Calculated properties

TaV5CrGa (space group Pmm2) was studied in DFT (r2SCAN), where its volume equals 13.8 Å^3/atom. Cd4MgS3Te2 (space group Cm) was studied in DFT (PBEsol), where its volume equals 27.9 Å^3/atom.